HSE06 gives a (010)-oriented Al5 Ba1 Pd2 surface (Immm) (film thickness 11.0 Å) a density of states within about 0.2 eV of the Fermi level of 0.338 states/eV per atom. r²SCAN+D3(BJ)+SOC gives a (100)-oriented Cu3 Pt1 surface (I4/mmm) (film thickness 3.7 Å) (remark: doubtful) a density of states within about 0.2 eV of the Fermi level of 0.477 states/eV per atom. vdW-DF-C09 predicts that Cu4 Hf2 Ni3 (C2/m) has a density of states within about 0.2 eV of the Fermi level of 0.451 states/eV per atom. r²SCAN+SOC predicts that a (10-10)-oriented Ca3 Ga3 Pt1 Sn2 surface (P-62m) (film thickness 18.7 Å) has a density of states within about 0.2 eV of the Fermi level of 0.439 states/eV per atom.